DFT results

[GW (G0W0@r2SCAN)] InSBr (space group Pmn21): theoretical band gap = 3.55 eV